DFT results

C28H20F4N6 (space group #11), under 1.5 GPa
functional: rVV10
remark: doubtful
distance from fluorine to the closest atom in its first coordination shell: 1.362 Å
maximum first-shell bond length around fluorine: 1.362 Å

C6H6BFO2 (space group #14)
functional: HSE06+D3
distance from fluorine to the closest atom in its first coordination shell: 1.356 Å
maximum first-shell bond length around fluorine: 1.356 Å

C2H12F6N6Ti (space group C2/m)
functional: r2SCAN+D3(BJ)
distance from fluorine to the closest atom in its first coordination shell: 1.842 Å
maximum first-shell bond length around fluorine: 1.873 Å

C18H10F2N2O4 (space group P-1), at 3 GPa
functional: r2SCAN+D3(BJ)
remark: doubtful: two programs disagree under rVV10
distance from fluorine to the closest atom in its first coordination shell: 1.340 Å
maximum first-shell bond length around fluorine: 1.340 Å

Na3TaF8 (space group #15)
functional: DFT-r2SCAN
distance from fluorine to the closest atom in its first coordination shell: 1.992 Å
maximum first-shell bond length around fluorine: 2.526 Å

C6FI2N3O6 (space group C2)
functional: HSE06+D3
distance from fluorine to the closest atom in its first coordination shell: 1.315 Å
maximum first-shell bond length around fluorine: 1.315 Å